Sc6SiP2Te3 (C2/m)
functional: DFT-r2SCAN
real part of the dielectric function at 633 nm: 6.4
imaginary permittivity ε″ at 633 nm: 12

Ba2NiRhGa6 intermetallic (R-3m)
functional: DFT-r2SCAN
real part of the dielectric function at 633 nm: 2.3
imaginary permittivity ε″ at 633 nm: 25

magnesium nickel germanide (MgNiGe2) (Cmcm)
functional: DFT-r2SCAN
real part of the dielectric function at 633 nm: -3.5
imaginary permittivity ε″ at 633 nm: 23

La2Ni2Al (Immm)
functional: DFT-r2SCAN
real part of the dielectric function at 633 nm: -3.2
imaginary permittivity ε″ at 633 nm: 23